DFT results

DFT (PBEsol) run on SiO2 (amorphous, surface OH: 4.1 nm⁻²), band of the bend of OH bonded to Si (the highest in wavenumber of 3 such; one mode per cell) at the reacting site before the step O-H* + Hf(NEtMe)4 → O-Hf(NEtMe)3* + HNEtMe, 1.5 nm² supercell (remark: not checked against measurements; one small patch, and a learned potential made the glass) finished: integrated IR absorption intensity per cell, polarised along the surface normal = 21 km/mol